HISS + transition-state theory with r2SCAN prefactors gives a-InGaZnO4 containing one V_O (cooling rate = 270 K/ps) (model 1 (168 atoms/cell)) (remark: a learned potential made the glass; not checked against measurements; corrected for the glass's own relaxation) a log10 of the diffusivity's Arrhenius prefactor in cm²/s (charge +2, 100 to 400 °C) of -0.7.
r2SCAN + transition-state theory gives interstitial hydrogen in amorphous indium gallium zinc oxide (In:Ga:Zn = 4:1:1) (model 1 (174 atoms/cell)) (remark: a learned potential made the glass; the activation energy is too high, to judge by measurements) a log10 of the diffusivity's Arrhenius prefactor in cm²/s (charge +1, 100 to 400 °C) of -0.9.